Computed values

Q: What does PBE0-D3(BJ)//ωB97X-D3(BJ) give for the gas-phase silylation AlH(CH3)2 + Si2H6 → AlH(SiH3)(CH3) + SiH3CH3 (remark: not checked against measurements)?
A: The heat of reaction ΔH at 298 K is 0.5 kJ mol⁻¹.

Q: What does CCSD(T)//ωB97X-D3(BJ) give for the vapor-phase ligand metathesis of ScCl3 with Al(CH3)3 giving Sc(CH3)Cl2 and Al(CH3)2Cl (remark: not checked against measurements)?
A: The heat of reaction ΔH at 298 K is 45.4 kJ mol⁻¹.

Q: What does rev-vdW-DF2//PBE0-D3(BJ) give for the gas-phase reaction RuO4 → RuO3 + O (remark: not checked against measurements)?
A: The ΔH_rxn at 298 K is 485.2 kJ mol⁻¹.

Q: What does CCSD(T)//ωB97X-D3(BJ) give for the gas-phase protolysis TaCl5 + CH3CH(CH3)OH → Ta(CH3CH(CH3)O)Cl4 + HCl (remark: the same calculation in ωB97M-V missed its lab check on transition metals' reaction enthalpies)?
A: The heat of reaction ΔH at 298 K is -49.1 kJ mol⁻¹.

Task: estimate the ωB97M-V//ωB97X-D3(BJ) result for the gas-phase protolysis Al(CH3CH(CH3)O)(CH3)2 + HCl → Al(CH3)2Cl + CH3CH(CH3)OH.
Answer: heat of reaction ΔH at 298 K -26.9 kJ mol⁻¹, reaction Gibbs energy ΔrG at 100 °C and 1 bar -35.1 kJ mol⁻¹, reaction Gibbs energy ΔrG at 200 °C and 1 bar -38.0 kJ mol⁻¹, reaction Gibbs energy ΔrG at 300 °C and 1 bar -41.0 kJ mol⁻¹ and reaction Gibbs energy ΔrG at 400 °C and 1 bar -44.0 kJ mol⁻¹

Q: What does PBE0-D3(BJ) give for the gas-phase reaction Ta(OMe)5 + H2 → TaH(OMe)4 + MeOH (remark: not checked against measurements)?
A: The heat of reaction at 298 K (ΔH, negative if exothermic) is 110.7 kJ mol⁻¹ and the entropy of reaction, ΔS_rxn (T = 298 K, P = 1 bar) is 45 J/(mol K).

Q: What does ωB97M-V//ωB97X-D3(BJ) give for the gas-phase reaction HN(CH3)2 + Si(OH)(OSiH3)3 → H2O + Si(OSiH3)3(N(CH3)2) (second reactant: a molecular model of a lone silanol; surface modeled: silica) (remark: not checked against measurements)?
A: The heat of reaction ΔH at 298 K is 38.4 kJ mol⁻¹, the reaction Gibbs energy ΔrG at 100 °C and 1 bar is 49.0 kJ mol⁻¹, the reaction Gibbs energy ΔrG at 200 °C and 1 bar is 52.1 kJ mol⁻¹, the reaction Gibbs energy ΔrG at 300 °C and 1 bar is 55.0 kJ mol⁻¹ and the reaction Gibbs energy ΔrG at 400 °C and 1 bar is 58.0 kJ mol⁻¹.

Q: What does CCSD(T)//PBE0-D3(BJ) give for the gas-phase reaction RuH2(CO)4 + NH3 → RuH(NH2)(CO)4 + H2 (remark: not checked against measurements)?
A: The heat of reaction at 298 K (ΔH, negative if exothermic) is 92.8 kJ mol⁻¹.

Q: What does r2SCAN+rVV10//PBE0-D3(BJ) give for the gas-phase reaction Ta(N(CH3)2)5 → TaH(N(CH3)2)4 + CH3NCH2 (remark: not checked against measurements)?
A: The ΔH_rxn at 298 K is 165.3 kJ mol⁻¹.

Task: estimate the PBE0-D3(BJ) result for the gas-phase reaction MoOCl4 + H2O → MoOCl3(OH) + HCl (remark: not checked against measurements).
Answer: heat of reaction at 298 K (ΔH, negative if exothermic) 11.1 kJ mol⁻¹ and entropy of reaction, ΔS_rxn (T = 298 K, P = 1 bar) 9 J/(mol K)

Q: What does ωB97M-V//PBE0-D3(BJ) give for the gas-phase reaction Ge(OEt)4 → GeH(OEt)3 + MeCHO (remark: not checked against measurements)?
A: The heat of reaction at 298 K (ΔH, negative if exothermic) is 108.1 kJ mol⁻¹, the G(products) − G(reactants) at 298 K and 1 bar is 51 kJ mol⁻¹, the G(products) − G(reactants) at 500 K and 1 bar is 10 kJ mol⁻¹ and the G(products) − G(reactants) at 700 K and 1 bar is -31 kJ mol⁻¹.

Task: estimate the CCSD(T)//PBE0-D3(BJ) result for the gas-phase reaction Ru(dmbd)(CO)3 → Ru(CO)3 + dmbd (dmbd: 2,3-dimethylbutadiene) (remark: not checked against measurements).
Answer: ΔH_rxn at 298 K 289.1 kJ mol⁻¹

Q: What does CCSD(T)//PBE0-D3(BJ) give for the gas-phase reaction Al(CH3CH(CH3)O)(CH3)2 → AlH(CH3)2 + CH3C(CH3)O (remark: the same calculation in ωB97M-V missed its lab check)?
A: The ΔH_rxn at 298 K is 193.3 kJ mol⁻¹.

Q: What does r2SCAN-D4//ωB97X-D3(BJ) give for the gas-phase proton-transfer reaction SiF4 + HCl → SiClF3 + HF?
A: The heat of reaction ΔH at 298 K is 57.4 kJ mol⁻¹.

Task: estimate the PW6B95-D3(BJ)//ωB97X-D3(BJ) result for the gas-phase ligand exchange Nb(CH3)3Cl2 + AlH3 → NbH(CH3)3Cl + AlH2Cl (remark: not checked against measurements).
Answer: heat of reaction ΔH at 298 K 5.0 kJ mol⁻¹

Q: What does PBE0-D3(BJ)//ωB97X-D3(BJ) give for the O-transfer channel of the gas-phase WOF4 + CO reaction leading to WF4 + CO2 (remark: the same calculation in ωB97M-V missed its lab check on transition metals' reaction enthalpies)?
A: The heat of reaction ΔH at 298 K is 131.3 kJ mol⁻¹.

Q: What does r2SCAN-D4//ωB97X-D3(BJ) give for the gas-phase reaction between TiBr4 and SiCl2 yielding the insertion product Ti(SiBrCl2)Br3 (remark: the same calculation in ωB97M-V missed its lab check on transition metals' reaction enthalpies)?
A: The heat of reaction ΔH at 298 K is -74.0 kJ mol⁻¹.

Q: What does ωB97M-V//PBE0-D3(BJ) give for the gas-phase reaction HCOOH → CO2 + H2 (remark: not checked against measurements)?
A: The ΔH_rxn at 298 K is -9.1 kJ mol⁻¹.

Q: What does ωB97M-V//PBE0-D3(BJ) give for the gas-phase reaction WO2Br2 + SiH4 → WO2HBr + SiH3Br (remark: not checked against measurements)?
A: The heat of reaction at 298 K (ΔH, negative if exothermic) is 42.2 kJ mol⁻¹, the G(products) − G(reactants) at 298 K and 1 bar is 35 kJ mol⁻¹, the G(products) − G(reactants) at 500 K and 1 bar is 29 kJ mol⁻¹ and the G(products) − G(reactants) at 700 K and 1 bar is 23 kJ mol⁻¹.

Q: What does CCSD(T)//PBE0-D3(BJ) give for the gas-phase reaction Ti(OEt)4 → Ti(OH)(OEt)3 + C2H4 (remark: not checked against measurements)?
A: The heat of reaction at 298 K (ΔH, negative if exothermic) is 59.0 kJ mol⁻¹.

Q: What does r2SCAN-D4//PBE0-D3(BJ) give for the gas-phase reaction SiHCl3 + NH3 → SiHCl2(NH2) + HCl?
A: The heat of reaction at 298 K (ΔH, negative if exothermic) is 24.2 kJ mol⁻¹.

Task: estimate the ωB97M-V//PBE0-D3(BJ) result for the gas-phase reaction SbH2(OSiMe3) → SbH + SiMe3(OH) (remark: not checked against measurements).
Answer: heat of reaction at 298 K (ΔH, negative if exothermic) 101.8 kJ mol⁻¹, G(products) − G(reactants) at 298 K and 1 bar 60 kJ mol⁻¹, G(products) − G(reactants) at 500 K and 1 bar 28 kJ mol⁻¹ and G(products) − G(reactants) at 700 K and 1 bar -3 kJ mol⁻¹

Q: What does r2SCAN-D4//PBE0-D3(BJ) give for the gas-phase reaction MoMe6 + H2O → MoMe5(OH) + CH4 (remark: not checked against measurements)?
A: The heat of reaction at 298 K (ΔH, negative if exothermic) is -136.4 kJ mol⁻¹.

Q: What does r2SCAN-D4//PBE0-D3(BJ) give for the gas-phase reaction SiH3Cl → SiH3 + Cl (remark: not checked against measurements)?
A: The ΔH_rxn at 298 K is 442.6 kJ mol⁻¹.